Simulation summary

BEEF-vdW predicts that trigonal Au5 In2 Sn2 (#164) (pressurized to 2 GPa) has a volume of 23.1 A^3/atom.